DFT results

At the r²SCAN level, MgZrB₂O₆ [#148] (temperature: 300 K) shows a phonon frequency below which 50% of the heat is carried of 96 1/cm and a phonon frequency below which 90% of the heat is carried of 252 1/cm.